CsSc2ThAsTe3 in P-3m1, (0001) surface | DFT (r2SCAN) | surface energy per unit area 0.34 J/m^2
RaBa3SrO(O2)4 (001) surface in P4/nmm, no. 129, atoms: as cut | DFT (r2SCAN) | ionization potential (semilocal DFT) 4.52 eV | depth of the conduction band minimum below the vacuum level in semilocal DFT 1.76 eV
TiTa2ON4 (011) surface in Cmcm, no. 63 | DFT (r2SCAN) | surface energy per unit area 1.22 J/m^2
P-phase sodium niobate in Pbcm, no. 57 | hybrid DFT (HSE06) | calculated band gap 3.87 eV; vs measured: band gap 3.48 eV
FeNiPt2 (101) surface in P4/mmm, no. 123 | DFT (r2SCAN) | surface energy per unit area 2.23 J/m^2
ScNi3 in Cmcm, no. 63 | DFT (r2SCAN) | largest site-resolved magnetic moment 0.57 μB | volume magnetization μ_0M 0.15 T | absolute DOS spin polarization at E_F 32 % | min(E_non-FM) − E_FM 18 meV per magnetic atom
LiRhAl2 in Fm-3m, (331) surface | DFT (r2SCAN) | surface energy per unit area 1.45 J/m^2
Ba2HfSiO6 in Fm-3m, no. 225 | DFT (r2SCAN) | calculated band gap 4.64 eV
Ti2Mo2Ru in I4/mmm, no. 139 | DFT (r2SCAN) | incompressibility 216 GPa
Li2CdSiTe4 (100) surface in I-4, no. 82 | r²SCAN+rVV10 | surface energy per unit area 0.42 J/m^2
Ga8SbAs7 in F-43m, no. 216 | DFT (r2SCAN) | volume per atom 23.5 A^3/atom
ZnPtO2 in Pmmm, no. 47 | DFT (r2SCAN) | ΔH_f -0.81 eV/atom